Calculated properties

Compound  Space group  Functional  Surface energy per unit area [J/m^2]
β-NaFeO2-type cadmium germanium nitride(210) surface  -  r2SCAN  1.58
BaInSb(101) surface  Pnma, orthorhombic  r2SCAN+rVV10  0.65